DFT results

Q: What does HSE give for Sc3AlSi2 (space group Immm) (+1.12% shear strain between [100] and [010])?
A: The electronic DOS in a window of about ±0.2 eV centered on the Fermi energy is 0.447 states/eV per atom, the E_strain is 0.781 meV atom⁻¹ and the stress in shear is 1.194 GPa.